pristine TiN(100), (benzene)(1,3-cyclohexadiene)ruthenium adsorbed on a full inhibitor layer of acetylacetone (enol) (bound by Hacac → C5H7O2* + ½ H2; 3.4 per nm²), less one molecule per cell,, 1.78 nm² periodic slab, gas held at 10 Pa / transition-state theory on rev-vdW-DF2//r²SCAN+rVV10 (remark: not checked against measurements; its electronic state is in doubt; with estimated vibrations) / log10 of the equilibrium site occupancy (fraction of sites) by the intact molecule at 250 °C, neglecting reactions: -9.9
gaseous PdF3⁺, singlet, cation of: palladium trifluoride / r²SCAN-D4//ωB97X-D3(BJ) (remark: a ground state's spin is unsure) / singlet–triplet electronic energy gap (E_T − E_S): -0.51 eV
AlN (aluminum nitride), migration of the palladium interstitial, path: the lowest for long-range travel within one plane, charge 0 / DFT-HSE06 (remark: not checked against measurements) / lowest principal value of the migration dipole tensor, P_saddle − ⟨P_ground⟩ with the ground state averaged over its orientations (positive when it dilates the lattice): 0.6 eV / middle eigenvalue of ΔP = P_saddle − ⟨P_ground state⟩, with ⟨ ⟩ the average over orientations (positive for lattice expansion): 3.4 eV / largest principal value of the saddle-point elastic dipole tensor relative to the orientationally averaged ground-state dipole tensor (positive for lattice expansion): 7.8 eV
Cu substituting for Al at the coincidence interface of Al-terminated θ-CuAl2(001) with two sheets of graphene, 3:20 surface-cell matching with a 15° twist, graphene strained in plane by 3.5% and -0.4%, one antisite per 1.08 nm² / r²SCAN+rVV10 (remark: not checked against measurements; an idealized interface, with no sites tried inside the graphene) / ΔE_seg (free surface) for an antisite atom moving from a bulk CuAl₂ substitutional site onto the CuAl₂ fracture surface, negative if bound: -0.16 eV